First-principles data

1. ScTi9Te12 (#12): DFT-PBEsol (remark: the magnetic order is undecided) max. atomic moment 0.73 μ_B, saturation magnetisation μ_0M_s 0.00 T, magnitude of the spin polarisation P at the Fermi energy 0.00 %, energy advantage of parallel spin alignment over the best alternative arrangement -2 meV per magnetic atom